A nitrogen–carbon defect pair (N_O–C_Si) in low quartz (silicon dioxide) (charge 0, spin 1/2, about C1 symmetry, nucleus: C with 3 O at 1.39 Å and 1 N at 1.43 Å, part of the defect, 1.43 Å from the atom with the most spin) was studied in HSE, where its ¹³C hyperfine A-tensor eigenvalue closest to zero equals -24.9 MHz, its intermediate-magnitude principal value of the ¹³C hyperfine tensor equals -30.7 MHz, its ¹³C hyperfine principal value A_zz (largest in magnitude) equals -32.0 MHz and its core-polarization contribution to the ¹³C isotropic hyperfine coupling constant equals 3.24 MHz.
The recoil ejection of SiH from the surface of Si(100)-(2×1), with one H on each dimer atom (kick 25° from the outward normal at a random open azimuth to the group SiH as a whole, which has 3 Si-Si bonds to the surface and whose Si lies 1.39 Å below the highest atom, 1.18 nm² cell at 0 K) was studied in RPBE on r2SCAN geometries (remark: the same calculation in r2SCAN missed its lab check on differences between elements' cohesive energies), where its energy required to fully detach neutral SiH without re-optimisation of either fragment equals 6.42 eV.
Within harmonic transition-state theory on rev-vdW-DF2, the reaction Al(iPr-amd)(CH3)* → Al(iPr-amd)* + CH3* on Al/Ni-terminated NiAl(110) (iPr-amd: N,N'-diisopropylacetamidinate) (remark: this method missed its lab check on barriers) is found to have a log10 k_fwd (s⁻¹) at 200 °C of 6.3, a log10 k_fwd (s⁻¹) at 300 °C of 7.6, a log10 k_fwd (s⁻¹) at 400 °C of 8.5 and a base-10 logarithm of the per-site reverse rate constant in s⁻¹ at 300 °C and unit coverages of 9.8.
Within HSE06 on r2SCAN geometries, an O atom (bonded to 2 In and 1 Ga; 3.17 Å from the defect) at an O vacancy (charge 0; the missing O was bonded to 4 In; nearest metals In at 1.7 Å, In at 2.1 Å, In at 2.2 Å, In at 2.4 Å and Ga at 3.4 Å) in amorphous In-Ga-Zn-O (In:Ga:Zn = 3:1:2) (remark: such values missed their lab check; a learned potential made the glass; includes a lasting rearrangement of the glass) is found to have a ¹⁷O C_Q of 4.88 MHz.